When Sr$_2$CAs$_2$ClBr in No. 8 is calculated with r²SCAN, the E$_f$ is -1.2 eV/atom.